Al4AsP2Sb (R3m), P = 2 GPa / HSE / calculated band gap: 0.7 eV
B3N2Sb (R32) / SCAN0 / calculated band gap: 1.8 eV
LaPtCu4 (P-6m2) / HISS+SOC / calculated band gap: 0.0 eV
AgB2CNiY (I-4m2) / DFT-LDA / calculated band gap: 0.0 eV